DFT results

[r2SCAN+rVV10] otherwise hydrogen-terminated Si(001) 2x1 surface with rebonded SB-type steps, reaction Si2H6(g) → SiH3* + SiH3* (dissociative adsorption) at two neighbouring rebonded atoms at a step's foot (bare Ge and bare Ge), in-plane supercell area 4.73 nm²: Si-Ge distance at the transition state (a bond that the reaction forms, shorter of two) = 2.88 Å, Si-Ge distance at the transition state (a bond that the reaction forms, longer of two) = 3.00 Å, Si-Si distance at the transition state (a bond that the reaction breaks) = 2.41 Å, lower bound on the transition state's imaginary frequency = 88 cm-1